According to r2SCAN, ordered In0.2Al0.8N (I-4) has an E_f of -1.34 eV/atom.